Computed values

Cu2ZnTiS4 in P-42m was studied in HSE06, where its net spin moment equals 0.0 Bohr magnetons per atom.
Within HSE06+D3, WSiS4 in Pca21 is found to have a net spin moment of 0.0 Bohr magnetons per atom.
Within r²SCAN, KBaB6Se in C2221 is found to have a net spin moment of 0.0 Bohr magnetons per atom.
Within r²SCAN, Ba4SrH4(CN2)3 in R-3m is found to have a net spin moment of 0.0 Bohr magnetons per atom.
RuRh2Si4 (ruthenium rhodium silicide) in I4122 was studied in r²SCAN, where its net spin moment equals 0.0 Bohr magnetons per atom.
Within r²SCAN+rVV10, cubic Sc2O3 in Ia-3 is found to have a net spin moment of 0.0 Bohr magnetons per atom.
Within r²SCAN, RbHf3N4 (rubidium hafnium nitride) in R-3m is found to have a net spin moment of 0.0 Bohr magnetons per atom.
Within r²SCAN+rVV10, RbSbO2 in C2/c is found to have a net spin moment of 0.0 Bohr magnetons per atom.